Task: estimate the DFT-LDA result for the Fe$_\text{Co}$ defect in ScRu$_{2}$CoGa$_{4}$ in R$\bar{3}$m, #166 (1 in 4).
Answer: density of states within about 0.4 eV of the Fermi level 0.550 states/eV per atom

Task: estimate the HSE result for the Hg$_\text{i}^{0}$ defect in CdHg$_{3}$Zn$_{2}$Te$_{6}$ in Pm, #6 (24-atom cell, from the pure elements) (remark: doubtful: it includes the strain energy of another functional's geometry).
Answer: defect formation energy 2.15 eV